First-principles data

Mo2NbTa in Pmmm, biaxial ε_∥ = -2%, (010) plane; MACE-MPA-0 (machine-learned potential); min. optical phonon freq. at Γ (imag. as negative) 151.1 cm-1
Hf4MgN5 in I4/m, under uniaxial strain of +1.5% in the [001] direction; GGA-PBEsol; cell volume per atom 11.2 Å³/atom
NpCuPO in P4/nmm, +2.4% uniaxial strain along [001]; PET-OMat-S (machine-learned potential); strain-induced change in total energy 3.141 meV/atom; uniaxial normal stress (compression negative) 3.022 GPa
Lu2Mg2O5 in P63/mmc; RS-DDH; strong-absorption onset (α = 10 μm⁻¹) 6.570 eV; spectral reflectance at 589 nm 7.683 %; optical constant n at 589 nm 1.767; Im(ñ) at 589 nm 0.000; optical constant n at 193 nm 2.123; Im(ñ) at 193 nm 0.108
Ti2Al3Pt3 in R-3m; r²SCAN; bulk modulus 167 GPa
Au2Ag6As in Immm; GGA-PBEsol; min. optical phonon freq. at Γ (imag. as negative) 45.38 cm-1
GeSi13 in Cm; DFT-LDA; reciprocal of the direction-averaged inverse hole effective mass 0.216 mₑ
CsNaOsO4 in I-4; DFT-LDA; calculated E_g 1.09 eV
CdPd2Ag in Fm-3m; AM05; calculated E_g 0.00 eV
PbS2Sn in Amm2; AFQMC; E_coh 3.734 eV per atom
Ga6O12SSr4 in I-43m; mBJ; calculated E_g 5.03 eV
Rb3TaTe4 in I-43m, +1.2% biaxial strain in the (001) plane; SevenNet-0 (machine-learned potential); strain-induced change in total energy 0.735 meV/atom; direction-averaged in-plane stress σ_ip (positive for tension) 0.216 GPa
CrS6Ta2 in P-31m; DFT-LDA; net magnetic moment μ 0.23 Bohr magnetons per atom
Ga4SSe3 in P63mc, under uniaxial strain of -1.2% in the [1-100] direction; r2SCAN+D3(BJ); cell volume per atom 23.6 Å³/atom
trititanium aluminide in P63/mmc, +3.6% shear deformation between [1-100] and [0001]; SCAN+rVV10; strain-induced change in total energy 4.899 meV/atom; shearing stress 2.410 GPa
MgSn3 in P4/mmm; DFT-LDA; calculated E_g 0.00 eV